{"compound": "Rb2LiAgThO4", "space_group": "Cm", "method": "DFT (LDA)", "remark": "doubtful: the cell and its end members may not have kept one structure", "energy of mixing from Rb2Li2ThO4 and Rb2Ag2ThO4 in the C2/m structure [meV/atom]": 14.39}